Calculated properties

compound  space group  theory  remark  E_mix (ref. BN and GaN, both P-6m2) [meV atom⁻¹]
hexagonal GaB5N6  P-62m, No. 189  PET-OMat-S (machine-learned potential)  doubtful: it includes the strain energy of another functional's geometry  153.6
hexagonal Ga5BN6  P-62m, No. 189  RPA@r²SCAN  doubtful: the cell and its end members may not have kept one structure  135.4